Task: estimate the DFT-LDA result for CV2 in P-3m1, no. 164.
Answer: N(E) within ~0.2 eV of EF 0.549 states/eV per atom and average vF 2.276 10⁵ m/s